DFT results

intergranular sulfur diffusion along the Σ3(111)[11̄0] symmetrical tilt boundary in fcc rhodium was studied in DFT-PBEsol (remark: the same calculation in r2SCAN missed its lab check), where its energy of substitutional S above the most favourable S configuration there equals 0.00 eV, its relative energy of the substitutional S–vacancy pair on Rh sites, referenced to the most stable S state there equals 1.20 eV and its ΔE of the S interstitial or interstitialcy vs. the most stable S configuration there equals 1.12 eV.